Computed values

Sc2YAlSi4O14 (C2, No. 5) / SevenNet-l3i5+D3(BJ) (machine-learned potential) (remark: doubtful: the cell and its end members may not have kept one structure) / energy relative to the composition-weighted average of ScYSi2O7 and ScAlSi2O7 in their C2 forms 25.78 meV atom⁻¹